DFT results

crystal, space group, system, theory, remark, result
β-Si3N4, P63/m, "Si vacancy defect (Vac_Si), charge -3, spin 1/2, about Cs symmetry, nucleus: N with 3 Si at 1.72 to 1.78 Å, 2.83 Å from the atom with the most spin", DFT-HSE06, -, ¹⁴N isotropic hyperfine coupling constant 3.66 MHz; nitrogen-14 anisotropic hyperfine parameter (A∥ − a)/2 0.82 MHz; ¹⁴N nuclear quadrupole coupling constant -2.75 MHz; asymmetry parameter of the electric-field-gradient (EFG) tensor 0.04; spin density integrated over the atom's Voronoi cell 0.013 electrons; PAW-sphere s spin population of the atom 0.001 electrons
wurtzite GaN, P63mc, "interstitial H next to interstitial N, charge +1, spin 1/2, about C1 symmetry, nucleus: N with 1 N at 1.34 Å and 2 Ga at 1.91 to 1.92 Å, part of the defect and with the most spin", r²SCAN on HSE06 geometries, in a test radical the isotropic part was over 25% off the all-electron value, ¹⁴N isotropic hyperfine coupling constant 47.6 MHz; nitrogen-14 anisotropic hyperfine parameter (A∥ − a)/2 34.4 MHz